Computed values

amorphous CaMgSi2O6, reaction Ca-O + HF → Ca-F + H-O of one molecule with one Ca-O bond, at one 2.29 Å bond picked for a low transition state, with the attacked Ca bonded to 7 O, and the leaving O to 1 Si, 1 Mg and 1 Ca at angles of 93° and 143° to the bond, in the product | r2SCAN+rVV10 (remark: a learned potential made the glass; other bonds change too; the molecule falls apart with no barrier) | distance between the attacked Ca and the leaving O: 4.06 Å | Ca(attacked)–F(molecule) distance: 2.42 Å | interatomic distance between the reacting molecule's F and the migrating H: 1.45 Å | d(O_leaving–H_transferred): 1.01 Å